First-principles data

regular As-As bond + H, near the Al2O3/GaAs(001) interface, As-terminated, 1.0 Å deep in GaAs, interface 1, top As-terminated GaAs(001)/Al2O3 interface
functional: HSE06
remark: one site in one model; includes a wider rearrangement of the stack; not checked against measurements
binding energy (positive if bound) relative to interstitial H 7.3 Å into the GaAs (Fermi level at the VBM of GaAs): 0.32 eV